hexagonal Ta2AlC (space group P6_3/mmc), hydrogen hopping between interstitial positions, tunneling neglected, along the fastest diffusion direction, which lies in the (001) plane by RPBE + harmonic transition-state theory on rescaled r2SCAN geometries and vibrations (remark: not checked against measurements) => log10 of the diffusion coefficient in m²/s at 100 °C -12.5, log10 of the diffusion coefficient in m²/s at 400 °C -9.8, log10 of the diffusion coefficient in m²/s at 800 °C -8.5, activation energy for diffusion from the Arrhenius slope at 400 °C 0.46 eV, common logarithm of the diffusion frequency factor D₀ in m²/s at 400 °C -6.4
hexagonal hafnium metal (space group P6_3/mmc), nitrogen hopping between interstitial positions, approximately isotropic, value for the fastest direction by PBEsol + harmonic transition-state theory on rescaled r2SCAN geometries and vibrations (remark: the same calculation in r2SCAN missed its lab check on diffusivities) => log10 of the diffusion coefficient in m²/s at 100 °C -43.6, log10 of the diffusion coefficient in m²/s at 400 °C -26.8, log10 of the diffusion coefficient in m²/s at 800 °C -19.1, activation energy for diffusion from the Arrhenius slope at 400 °C 2.78 eV, common logarithm of the diffusion frequency factor D₀ in m²/s at 400 °C -6.0
cubic wolfram (space group Im-3m), chlorine hopping between interstitial positions by RPBE + harmonic transition-state theory on rescaled r2SCAN geometries and vibrations (remark: not checked against measurements; most of the impurity would be trapped at vacancies, so a measured diffusivity would be lower) => log10 of the diffusion coefficient in m²/s at 100 °C -9.4, log10 of the diffusion coefficient in m²/s at 400 °C -8.4, log10 of the diffusion coefficient in m²/s at 800 °C -7.9, activation energy for diffusion from the Arrhenius slope at 400 °C 0.18 eV, common logarithm of the diffusion frequency factor D₀ in m²/s at 400 °C -7.1
trigonal tantalum heminitride (space group P-31m), fluorine hopping between interstitial positions, direction of minimum diffusion coefficient: [001] by r2SCAN+rVV10 + harmonic transition-state theory on rescaled r2SCAN geometries and vibrations (remark: not checked against measurements; most of the impurity would be trapped at vacancies, so a measured diffusivity would be lower; reaching this path from the most stable site may cost more) => log10 of the diffusion coefficient in m²/s at 100 °C -23.1, log10 of the diffusion coefficient in m²/s at 400 °C -15.6, log10 of the diffusion coefficient in m²/s at 800 °C -12.1, activation energy for diffusion from the Arrhenius slope at 400 °C 1.25 eV, common logarithm of the diffusion frequency factor D₀ in m²/s at 400 °C -6.2
IrO2 (space group P42/mnm), F migration by the interstitial mechanism, in the fastest direction, along [001] by r2SCAN + harmonic transition-state theory (remark: not checked against measurements; most of the impurity would be trapped at vacancies, so a measured diffusivity would be lower) => log10 of the diffusion coefficient in m²/s at 100 °C -11.1, log10 of the diffusion coefficient in m²/s at 400 °C -8.9, log10 of the diffusion coefficient in m²/s at 800 °C -7.9, activation energy for diffusion from the Arrhenius slope at 400 °C 0.37 eV, common logarithm of the diffusion frequency factor D₀ in m²/s at 400 °C -6.2
RuAl (space group Pm-3m), P migration by the interstitial mechanism by PBEsol + harmonic transition-state theory on rescaled r2SCAN geometries and vibrations (remark: not checked against measurements; most of the impurity would be trapped at vacancies, so a measured diffusivity would be lower) => log10 of the diffusion coefficient in m²/s at 100 °C -10.7, log10 of the diffusion coefficient in m²/s at 400 °C -8.7, log10 of the diffusion coefficient in m²/s at 800 °C -7.9, activation energy for diffusion from the Arrhenius slope at 400 °C 0.32 eV, common logarithm of the diffusion frequency factor D₀ in m²/s at 400 °C -6.4
orthorhombic nickel monosilicide (space group Pnma), boron hopping between interstitial positions, direction of minimum diffusion coefficient: [010] by PBEsol + harmonic transition-state theory on rescaled r2SCAN geometries and vibrations (remark: not checked against measurements; a lower path may have been missed; most of the impurity would be trapped at vacancies, so a measured diffusivity would be lower) => log10 of the diffusion coefficient in m²/s at 100 °C -28.6, log10 of the diffusion coefficient in m²/s at 400 °C -18.6, log10 of the diffusion coefficient in m²/s at 800 °C -14.0, activation energy for diffusion from the Arrhenius slope at 400 °C 1.65 eV, common logarithm of the diffusion frequency factor D₀ in m²/s at 400 °C -6.3
orthorhombic titanium monosilicide (space group Pnma), nitrogen hopping between interstitial positions, along [010], the fastest diffusion direction by PBEsol + harmonic transition-state theory on rescaled r2SCAN geometries and vibrations (remark: not checked against measurements) => log10 of the diffusion coefficient in m²/s at 100 °C -22.8, log10 of the diffusion coefficient in m²/s at 400 °C -15.6, log10 of the diffusion coefficient in m²/s at 800 °C -12.2, activation energy for diffusion from the Arrhenius slope at 400 °C 1.20 eV, common logarithm of the diffusion frequency factor D₀ in m²/s at 400 °C -6.6
cubic elemental rhodium (space group Fm-3m), boron hopping between interstitial positions by r2SCAN+rVV10 + harmonic transition-state theory on rescaled r2SCAN geometries and vibrations (remark: the same calculation in r2SCAN missed its lab check on diffusivities) => log10 of the diffusion coefficient in m²/s at 100 °C -36.8, log10 of the diffusion coefficient in m²/s at 400 °C -23.3, log10 of the diffusion coefficient in m²/s at 800 °C -17.1, activation energy for diffusion from the Arrhenius slope at 400 °C 2.24 eV, common logarithm of the diffusion frequency factor D₀ in m²/s at 400 °C -6.6
hexagonal titanium (space group P6_3/mmc), hydrogen hopping between interstitial positions, slowest diffusion direction, almost isotropic, tunneling neglected by RPBE + harmonic transition-state theory on rescaled r2SCAN geometries and vibrations (remark: the same calculation in r2SCAN missed its lab check on activation energies) => log10 of the diffusion coefficient in m²/s at 100 °C -12.9, log10 of the diffusion coefficient in m²/s at 400 °C -9.9, log10 of the diffusion coefficient in m²/s at 800 °C -8.5, activation energy for diffusion from the Arrhenius slope at 400 °C 0.49 eV, common logarithm of the diffusion frequency factor D₀ in m²/s at 400 °C -6.2
hexagonal vanadium(III) nitride (space group P-6m2), hydrogen hopping between interstitial positions, slowest axis, which lies in the (001) plane, without tunneling correction by r2SCAN+rVV10 + harmonic transition-state theory on rescaled r2SCAN geometries and vibrations (remark: not checked against measurements) => log10 of the diffusion coefficient in m²/s at 100 °C -31.3, log10 of the diffusion coefficient in m²/s at 400 °C -19.8, log10 of the diffusion coefficient in m²/s at 800 °C -14.5, activation energy for diffusion from the Arrhenius slope at 400 °C 1.91 eV, common logarithm of the diffusion frequency factor D₀ in m²/s at 400 °C -5.5
additional H atom in a-Ta2N, average over structural realizations, tunnelling omitted by PBEsol + harmonic transition-state theory on rescaled r2SCAN geometries and vibrations (remark: not checked against measurements; for H in metallic glasses such barriers are mostly above the measured ones; a learned potential made the glass; may be off by several orders of magnitude) => log10 of the diffusion coefficient in m²/s at 25 °C -19.8, log10 of the diffusion coefficient in m²/s at 100 °C -17.1, log10 of the diffusion coefficient in m²/s at 400 °C -12.3
Ni2Al3 (space group P-3m1), O migration by the interstitial mechanism, in the slowest direction, along [001] by PBEsol + harmonic transition-state theory on rescaled r2SCAN geometries and vibrations (remark: not checked against measurements; a lower path may have been missed; reaching this path from the most stable site may cost more) => log10 of the diffusion coefficient in m²/s at 100 °C -49.8, log10 of the diffusion coefficient in m²/s at 400 °C -30.4, log10 of the diffusion coefficient in m²/s at 800 °C -21.4, activation energy for diffusion from the Arrhenius slope at 400 °C 3.22 eV, common logarithm of the diffusion frequency factor D₀ in m²/s at 400 °C -6.3
hexagonal rhenium (space group P6_3/mmc), hydrogen hopping between interstitial positions, slowest axis, which lies in the (001) plane, without tunneling correction by RPBE + harmonic transition-state theory on rescaled r2SCAN geometries and vibrations (remark: the same calculation in r2SCAN missed its lab check on activation energies) => log10 of the diffusion coefficient in m²/s at 100 °C -16.5, log10 of the diffusion coefficient in m²/s at 400 °C -11.8, log10 of the diffusion coefficient in m²/s at 800 °C -9.7, activation energy for diffusion from the Arrhenius slope at 400 °C 0.76 eV, common logarithm of the diffusion frequency factor D₀ in m²/s at 400 °C -6.1
hexagonal tantalum diboride (space group P6/mmm), hydrogen hopping between interstitial positions, tunneling neglected, along the fastest diffusion direction, which lies in the (001) plane by RPBE + harmonic transition-state theory on rescaled r2SCAN geometries and vibrations (remark: not checked against measurements; the real crystal is probably full of vacancies, unlike this ideal one; most of the impurity would be trapped at vacancies, so a measured diffusivity would be lower) => log10 of the diffusion coefficient in m²/s at 100 °C -12.1, log10 of the diffusion coefficient in m²/s at 400 °C -9.6, log10 of the diffusion coefficient in m²/s at 800 °C -8.5, activation energy for diffusion from the Arrhenius slope at 400 °C 0.41 eV, common logarithm of the diffusion frequency factor D₀ in m²/s at 400 °C -6.5
orthorhombic titanium disilicide (space group Fddd), hydrogen hopping between interstitial positions, no tunneling, with a the shortest axis and c the longest, in the fastest direction, along [010] by r2SCAN+rVV10 + harmonic transition-state theory on rescaled r2SCAN geometries and vibrations (remark: not checked against measurements) => log10 of the diffusion coefficient in m²/s at 100 °C -11.9, log10 of the diffusion coefficient in m²/s at 400 °C -9.4, log10 of the diffusion coefficient in m²/s at 800 °C -8.2, activation energy for diffusion from the Arrhenius slope at 400 °C 0.40 eV, common logarithm of the diffusion frequency factor D₀ in m²/s at 400 °C -6.5
tetragonal Ru2Al3 (space group I4/mmm), chlorine hopping between interstitial positions, along the fastest diffusion direction, in the (001) plane by r2SCAN + harmonic transition-state theory (remark: not checked against measurements; most of the impurity would be trapped at vacancies, so a measured diffusivity would be lower; reaching this path from the most stable site may cost more) => log10 of the diffusion coefficient in m²/s at 100 °C -30.0, log10 of the diffusion coefficient in m²/s at 400 °C -19.5, log10 of the diffusion coefficient in m²/s at 800 °C -14.6, activation energy for diffusion from the Arrhenius slope at 400 °C 1.76 eV, common logarithm of the diffusion frequency factor D₀ in m²/s at 400 °C -6.3
cubic iridium (space group Fm-3m), chlorine hopping between interstitial positions by r2SCAN + harmonic transition-state theory (remark: not checked against measurements; the small cell strains the interstitial, raising its energy; the small cell strains the saddle, raising its energy; most of the impurity would be trapped at vacancies, so a measured diffusivity would be lower) => log10 of the diffusion coefficient in m²/s at 100 °C -34.6, log10 of the diffusion coefficient in m²/s at 400 °C -22.0, log10 of the diffusion coefficient in m²/s at 800 °C -16.1, activation energy for diffusion from the Arrhenius slope at 400 °C 2.10 eV, common logarithm of the diffusion frequency factor D₀ in m²/s at 400 °C -6.3
trigonal divanadium nitride (space group P-31m), hydrogen hopping between interstitial positions, tunneling neglected, along the fastest diffusion direction, which lies in the (001) plane by PBEsol + harmonic transition-state theory on rescaled r2SCAN geometries and vibrations (remark: not checked against measurements; reaching this path from the most stable site may cost more) => log10 of the diffusion coefficient in m²/s at 100 °C -16.7, log10 of the diffusion coefficient in m²/s at 400 °C -12.0, log10 of the diffusion coefficient in m²/s at 800 °C -9.9, activation energy for diffusion from the Arrhenius slope at 400 °C 0.77 eV, common logarithm of the diffusion frequency factor D₀ in m²/s at 400 °C -6.3
cubic cobalt metal (space group Fm-3m), oxygen hopping between interstitial positions, spin-polarized, FM order by PBEsol + harmonic transition-state theory on rescaled RPBE geometries and vibrations (remark: the same calculation in RPBE missed its lab check on diffusivities) => log10 of the diffusion coefficient in m²/s at 100 °C -21.8, log10 of the diffusion coefficient in m²/s at 400 °C -14.9, log10 of the diffusion coefficient in m²/s at 800 °C -11.8, activation energy for diffusion from the Arrhenius slope at 400 °C 1.14 eV, common logarithm of the diffusion frequency factor D₀ in m²/s at 400 °C -6.4
cubic Mo3Al (space group Pm-3n), oxygen hopping between interstitial positions by r2SCAN+rVV10 + harmonic transition-state theory on rescaled r2SCAN geometries and vibrations (remark: not checked against measurements) => log10 of the diffusion coefficient in m²/s at 100 °C -12.6, log10 of the diffusion coefficient in m²/s at 400 °C -10.0, log10 of the diffusion coefficient in m²/s at 800 °C -8.8, activation energy for diffusion from the Arrhenius slope at 400 °C 0.43 eV, common logarithm of the diffusion frequency factor D₀ in m²/s at 400 °C -6.7
Mo (space group Im-3m), H migration by the interstitial mechanism, no tunneling by r2SCAN + harmonic transition-state theory (remark: this method missed its lab check on activation energies) => log10 of the diffusion coefficient in m²/s at 100 °C -8.9, log10 of the diffusion coefficient in m²/s at 400 °C -7.9, log10 of the diffusion coefficient in m²/s at 800 °C -7.5, activation energy for diffusion from the Arrhenius slope at 400 °C 0.17 eV, common logarithm of the diffusion frequency factor D₀ in m²/s at 400 °C -6.7
cubic nickel monoaluminide (space group Pm-3m), sulfur hopping between interstitial positions by r2SCAN+rVV10 + harmonic transition-state theory on rescaled r2SCAN geometries and vibrations (remark: not checked against measurements; the small cell strains the saddle, raising its energy; most of the impurity would be trapped at vacancies, so a measured diffusivity would be lower) => log10 of the diffusion coefficient in m²/s at 100 °C -12.9, log10 of the diffusion coefficient in m²/s at 400 °C -10.4, log10 of the diffusion coefficient in m²/s at 800 °C -9.3, activation energy for diffusion from the Arrhenius slope at 400 °C 0.41 eV, common logarithm of the diffusion frequency factor D₀ in m²/s at 400 °C -7.3
additional H atom in a-WN, average over structural realizations, tunnelling omitted by RPBE + harmonic transition-state theory on rescaled r2SCAN geometries and vibrations (remark: not checked against measurements; for H in metallic glasses such barriers are mostly above the measured ones; a learned potential made the glass; may be off by several orders of magnitude) => log10 of the diffusion coefficient in m²/s at 25 °C -28.5, log10 of the diffusion coefficient in m²/s at 100 °C -24.0, log10 of the diffusion coefficient in m²/s at 400 °C -16.1
tetragonal titanium monoaluminide (space group P4/mmm), sulfur hopping between interstitial positions, along [001], the fastest diffusion direction by PBEsol + harmonic transition-state theory on rescaled r2SCAN geometries and vibrations (remark: not checked against measurements; run without spin, though r2SCAN would give the crystal moments; most of the impurity would be trapped at vacancies, so a measured diffusivity would be lower) => log10 of the diffusion coefficient in m²/s at 100 °C -31.6, log10 of the diffusion coefficient in m²/s at 400 °C -19.9, log10 of the diffusion coefficient in m²/s at 800 °C -14.4, activation energy for diffusion from the Arrhenius slope at 400 °C 1.95 eV, common logarithm of the diffusion frequency factor D₀ in m²/s at 400 °C -5.3
Ti2CN (space group I41/amd), H migration by the interstitial mechanism, no tunneling, in the fastest direction, along [001] by RPBE + harmonic transition-state theory on rescaled r2SCAN geometries and vibrations (remark: not checked against measurements; most of the impurity would be trapped at vacancies, so a measured diffusivity would be lower) => log10 of the diffusion coefficient in m²/s at 100 °C -12.0, log10 of the diffusion coefficient in m²/s at 400 °C -9.5, log10 of the diffusion coefficient in m²/s at 800 °C -8.3, activation energy for diffusion from the Arrhenius slope at 400 °C 0.43 eV, common logarithm of the diffusion frequency factor D₀ in m²/s at 400 °C -6.3
cubic gold dialuminide (space group Fm-3m), oxygen hopping between interstitial positions by RPBE + harmonic transition-state theory on rescaled r2SCAN geometries and vibrations (remark: not checked against measurements) => log10 of the diffusion coefficient in m²/s at 100 °C -9.7, log10 of the diffusion coefficient in m²/s at 400 °C -8.6, log10 of the diffusion coefficient in m²/s at 800 °C -8.1, activation energy for diffusion from the Arrhenius slope at 400 °C 0.18 eV, common logarithm of the diffusion frequency factor D₀ in m²/s at 400 °C -7.2
ZrSi2 (space group Cmcm), H migration by the interstitial mechanism, no tunneling, in the fastest direction, along [100] by RPBE + harmonic transition-state theory on rescaled r2SCAN geometries and vibrations (remark: not checked against measurements; most of the impurity would be trapped at vacancies, so a measured diffusivity would be lower) => log10 of the diffusion coefficient in m²/s at 100 °C -9.7, log10 of the diffusion coefficient in m²/s at 400 °C -8.1, log10 of the diffusion coefficient in m²/s at 800 °C -7.3, activation energy for diffusion from the Arrhenius slope at 400 °C 0.27 eV, common logarithm of the diffusion frequency factor D₀ in m²/s at 400 °C -6.0
cubic trinickel silicide (space group Pm-3m), nitrogen hopping between interstitial positions by r2SCAN+rVV10 + harmonic transition-state theory on rescaled r2SCAN geometries and vibrations (remark: not checked against measurements; reaching this path from the most stable site may cost more) => log10 of the diffusion coefficient in m²/s at 100 °C -21.7, log10 of the diffusion coefficient in m²/s at 400 °C -14.5, log10 of the diffusion coefficient in m²/s at 800 °C -11.2, activation energy for diffusion from the Arrhenius slope at 400 °C 1.20 eV, common logarithm of the diffusion frequency factor D₀ in m²/s at 400 °C -5.5
additional N atom in a-W2N, average over structural realizations, tunnelling omitted by RPBE + harmonic transition-state theory on rescaled r2SCAN geometries and vibrations (remark: not checked against measurements; the glass itself settled at a site, which makes this unsure; the glass itself settled at a saddle, which makes this unsure; leaves out a cell with no converged saddle; exchange with the host's own atoms wasn't searched, and may be easier; for H in metallic glasses such barriers are mostly above the measured ones; a learned potential made the glass; may be off by several orders of magnitude) => log10 of the diffusion coefficient in m²/s at 25 °C -47.1, log10 of the diffusion coefficient in m²/s at 100 °C -39.0, log10 of the diffusion coefficient in m²/s at 400 °C -24.5
hexagonal dipalladium silicide (space group P-62m), fluorine hopping between interstitial positions, along [001], the fastest diffusion direction by PBEsol + harmonic transition-state theory on rescaled r2SCAN geometries and vibrations (remark: not checked against measurements) => log10 of the diffusion coefficient in m²/s at 100 °C -23.7, log10 of the diffusion coefficient in m²/s at 400 °C -16.0, log10 of the diffusion coefficient in m²/s at 800 °C -12.4, activation energy for diffusion from the Arrhenius slope at 400 °C 1.29 eV, common logarithm of the diffusion frequency factor D₀ in m²/s at 400 °C -6.3
CuAl2 (space group I4/mcm), N migration by the interstitial mechanism, in the slowest direction, within the (001) plane by RPBE + harmonic transition-state theory on rescaled r2SCAN geometries and vibrations (remark: not checked against measurements) => log10 of the diffusion coefficient in m²/s at 100 °C -36.3, log10 of the diffusion coefficient in m²/s at 400 °C -22.6, log10 of the diffusion coefficient in m²/s at 800 °C -16.2, activation energy for diffusion from the Arrhenius slope at 400 °C 2.29 eV, common logarithm of the diffusion frequency factor D₀ in m²/s at 400 °C -5.4